formula & space group & system & theory & remark & result \\
\hline
Sc$_2$Ru$_5$GaSi$_2$ & P4/mbm & dilute solid solution of arsenic & r2SCAN meta-GGA & it replaces Ga; with a chemical potential of -1.02 eV for the replaced atom & solution energy relative to the elemental solute -1.42 eV \\
YSc$_5$N$_6$ & C2/m & $\mathrm{Cr_{Sc}}$ defect, Wyck. 4h, x/a = 0, y/b = 0.17, z/c = 0.5, allowed chemical potentials that minimize the defect's E$_f$ & r²SCAN with HSE06 band edges & - & formation energy ΔE$_f$ with the Fermi level at the center of the bandgap 0.35 eV \\
Cs5BiMo4O16 & C2/c & self-trapped hole & r2SCAN meta-GGA & - & polaron self-trapping energy 0.84 eV; trap level above the valence band edge 1.85 eV; energy cost of the lattice distortion 1.01 eV \\
cubic Y2O3 & Ia-3 & Hf on Y's site next to a vacancy of Y & PBE0 & - & binding energy of the complex for $\mathrm{Hf_{Y}}^{+1}$ + $\mathrm{V_{Y}}^{-3}$ → ($\mathrm{Hf_{Y}}$–$\mathrm{V_{Y}}$)$^{-2}$ (positive if bound) 1.05 eV \\